DFT results

According to r2SCAN+rVV10, OH adsorbate on 4H-SiC(000-1) with a complete C–H termination layer (molecularly adsorbed at 1.02 per nm²) (remark: not checked against measurements; a bond of the surface opens) has an adsorption energy (negative if bound) of -1.56 eV.

At the DFT-r2SCAN level, F at an interstitial site neighboring a Cd atom occupying a Ga lattice site (Fᵢ–Cd(Ga)) in wurtzite gallium(III) nitride (charge -1, C1 but nearly Cs symmetry, local vibrational mode: the 5th highest of 8, mostly of atoms other than the defect's F, in a phonon gap) (remark: its lab check passed, but had no case like this) shows an isotope shift of the harmonic wavenumber (¹⁵N in place of ¹⁴N at an N 2.34 Å from the defect's F) of -12.0 cm-1.